Calculated properties

PBEsol + Kubo-Greenwood gives randomly placed Nb atoms on Ta sites in cubic elemental tantalum (space group No. 229) (25.0 per 100 lattice sites, atoms at rest, averaged over directions) (remark: spin-orbit coupling, which is left out, would probably raise it) a residual resistivity of 2.5 μΩ cm and a residual resistivity per defect concentration of 0.10 μΩ cm per % of sites. HSE06 hybrid DFT gives an interstitial copper atom (Cuᵢ) in luzonite Ga₀.₇₅Al₀.₂₅As (an ordered alloy, with the pure elements as reservoirs) (remark: a lower state may be missing; not checked against measurements) a formation energy with Fermi level in mid gap of 1.32 eV, a most stable charge with Fermi level in mid gap of 1 e and a formation energy with Fermi level at valence band top (charge +1) of 0.49 eV. HSE06 hybrid DFT gives a manganese–vacancy defect pair (Mn(Ga)–V(N)) in gallium mononitride (charge +3, spin 2, about Cs symmetry, nucleus: Ga with 4 N at 1.92 to 1.95 Å, 3.26 Å from the atom with the most spin, mean of 2 alike) a quadrupole coupling eQVzz/h of ⁶⁹Ga of -9.62 MHz, a field-gradient asymmetry η of 0.55, a net spin on the atom (in its Voronoi cell) of 0.013 electrons, a net s spin on the atom (in its PAW sphere) of 0.004 electrons, a net p spin on the atom (in its PAW sphere) of 0.007 electrons and a net d spin on the atom (in its PAW sphere) of 0.003 electrons. HSE06 on r²SCAN geometries gives a Ga atom (bonded to 4 O; 3.07 Å from the defect) at interstitial H (charge -1; as a hydroxyl; nearest metals Ga at 2.5 Å, Ga at 2.7 Å, Ga at 3.1 Å, Ga at 3.3 Å and Ga at 3.3 Å) in gallium zinc oxide (amorphous, 2 Ga per 1 Zn) (remark: such values missed their lab check; a learned potential made the glass; metals trap two of the electrons; includes a lasting rearrangement of the glass) a quadrupole coupling C_Q of ⁷¹Ga of 15.9 MHz. r2SCAN meta-GGA gives an O atom (bonded to 1 In and 3 Zn; 3.43 Å from the defect) at two interstitial H from a split H2 (charge 0; as one H on metal and a hydroxyl; the metals nearest to either H are Zn at 1.7 Å, Zn at 1.8 Å, Ga at 2.3 Å, Zn at 2.5 Å and In at 2.7 Å) in amorphous multicomponent oxide with In, Ga and Zn cations in a mole ratio of 1:3:6 (remark: not checked against measurements; a learned potential made the glass; with the core hole its sign may differ) an initial-state O 1s binding-energy shift (relative to its element's mean in the defect-free film) of -0.09 eV and an initial-state O 1s binding-energy shift (relative to the same atom without the defect) of -0.01 eV. r²SCAN on HSE06 geometries gives a gallium–nitrogen defect pair (Ga(In)–N(O)) in bixbyite diindium trioxide (charge 0, spin 1/2, on the In site with 6 O at a mean 2.19 Å, about C1 symmetry, nucleus: In with 5 O at 2.15 to 2.23 Å and 1 N at 2.18 Å, 2.18 Å from the atom with the most spin) (remark: the sign means little, as η is near 1) a quadrupole coupling eQVzz/h of ¹¹⁵In of 132 MHz. r²SCAN molecular dynamics gives one impact of a neutral 5 eV O atom on a-SiO₂ with F (reconstructed) (incident along the normal, on a line that passes 0.56 Å from F 1.4 Å below the top and 0.92 Å from Si 2.3 Å below the top, slab at 0 K, depths below the host's highest atom, negative above it) (remark: the total energy wasn't well conserved; one trajectory, not a mean; a learned potential made the glass) a kinetic energy of the projectile (at 72.8 fs) of 0.21 eV, a kinetic energy of the projectile (at 88.6 fs) of 0.62 eV, a kinetic energy of the projectile (at 114.9 fs) of 0.43 eV, a kinetic energy of the projectile (at 139.1 fs) of 0.58 eV, a kinetic energy of the projectile (at 220.1 fs) of 0.22 eV and a kinetic energy of the projectile (at 261.8 fs) of 0.22 eV. ωB97X-D3(BJ) gives the gas-phase oxidative addition MoHCp(CO)2 + CH3OH → MoH2(CH3O)Cp(CO)2 (remark: a species has a lower, rearranged form) a O-H distance (broken bond, in the product) of 2.41 Å, a O-H Mayer bond order (broken bond, in the product) of 0.00, a Mo-O distance (new bond in the product) of 2.03 Å, a Mo-O Mayer bond order (new bond in the product) of 0.79, a Mo-H distance (new bond in the product) of 1.70 Å and a Mo-H Mayer bond order (new bond in the product) of 0.74.